First-principles data

an O vacancy with added N near the interface of amorphous Al2O3 on amorphous InGaZnO4, 2.0 Å into the amorphous Al2O3 from interface 2 / HISS (remark: one site in one model; the passivant doesn't stay bonded at the defect; includes a wider rearrangement of the stack; an unsure charge correction; its depth differs with its charge; the same calculation in HSE06 missed its lab check) / trap energy ET − EV for the +5/+4 transition, with respect to the a-InGaZnO4 valence band 1.43 eV / trap energy ET − EV for the +4/+1 transition, with respect to the a-InGaZnO4 valence band 2.10 eV
an O vacancy with added F near the interface of amorphous SiO2 on amorphous InGaZnO4, 0.1 Å into the amorphous SiO2 from interface 2 / HISS (remark: one site in one model; the glass itself may hold the carrier; the same calculation in HSE06 missed its lab check) / trap energy ET − EV for the +1/-1 transition, with respect to the a-InGaZnO4 valence band 3.47 eV
O vacancy with added S near the amorphous HfO2/amorphous InGaZnO4 interface, d_int = 0.0 Å (in a-HfO2, from interface #1) / HSE06 (remark: one site in one model; a metastable level; the glass itself may hold the carrier; includes a wider rearrangement of the stack; this method missed its lab check) / trap energy ET − EV for the +2/+1 transition, with respect to the a-InGaZnO4 valence band 2.41 eV / trap energy ET − EV for the +1/0 transition, with respect to the a-InGaZnO4 valence band 1.94 eV